DFT results

Formula, Space group, Case, Method, Result
monoclinic Ca2In3GaTe8, "Pm, #6", under biaxial strain of +1.2% in the (010) plane, DFT-HSE06, longest Ca–X distance (X = first-shell neighbor) 3.587 Å; (010) out-of-plane strain -0.615 %
monoclinic Ca6S5Se, "C2/m, #12", -2% uniaxial deformation along [100], DFT-r2SCAN, longest Ca–X distance (X = first-shell neighbor) 2.910 Å; ⟨ε⊥⟩ 0.487 %
triclinic SrCaSb4, "P-1, #2", -, DFT-r2SCAN, longest Ca–X distance (X = first-shell neighbor) 4.202 Å
triclinic Ca4AsP11, "P1, #1", -, DFT-r2SCAN, longest Ca–X distance (X = first-shell neighbor) 3.896 Å
triclinic KCaI2Br, "P1, #1", under biaxial strain of +1% in the (001) plane, DFT-r2SCAN, longest Ca–X distance (X = first-shell neighbor) 3.213 Å; (001) out-of-plane strain -1.070 %